crystal, space group, system, functional, time of maximum potential energy [fs], distance of the primary knock-on atom (PKA) from its initial position when the potential energy is highest [angstrom], shortest As-As interatomic distance in the supercell during the trajectory [angstrom], closest approach between any arsenic atom and any gallium atom in the cell [angstrom], shortest Ga-Ga interatomic distance in the supercell during the trajectory [angstrom]
cubic gallium monoarsenide, F-43m, "struck As lattice atom, primary knock-on atom with 4 bonds to Ga, given 15.7 eV of kinetic energy along [0.17 -1 0.01], 48° from head-on with a bonded neighbor, aimed 1.6 Å wide of the Ga atom 4.4 Å ahead, one 144-atom simulation at 0 K", r2SCAN molecular dynamics, 193.5, 4.67, 2.18, 1.98, 2.25